Simulation summary

Compound; Method; d_reactant(In-Cl), leaving ligand [Å]; Total Wiberg-Mayer bond index to the leaving ligand; Relaxed force constant of the bond that breaks [N/m]; Bader fragment charge of the leaving ligand before dissociation [e]; Bond snapping energy (electronic, unrelaxed fragments) [kJ/mol]
gas-phase reaction InCl2(OMe) → InCl(OMe) + Cl; PBE0-D3(BJ); 2.310; 0.90; 215; -0.57; 367
gas-phase reaction InCl(NH2)2 → In(NH2)2 + Cl; PBE0-D3(BJ); 2.336; 0.86; 195; -0.62; 409
the gas-phase reaction InCl2 → InCl + Cl; PBE0-D3(BJ); 2.352; 0.95; 178; -0.56; 196
the gas-phase reaction InCl2(OEt) → InCl(OEt) + Cl; PBE0-D3(BJ); 2.312; 0.89; 213; -0.57; 368
the gas-phase reaction InMe2Cl → InMe2 + Cl; PBE0-D3(BJ); 2.374; 0.84; 171; -0.66; 440